First-principles data

low-density non-crystalline InGaZnO$_4$ (mass density 5.24 g/cm³), Zn atom (bonded to 3 O at 1.84 to 1.95 Å), non-defective cell, melt-quench realization 5 / HSE06 on r²SCAN geometries (remark: such values missed their lab check; a learned potential made the glass) / electric quadrupole interaction constant C_Q(⁶⁷Zn) 52.1 MHz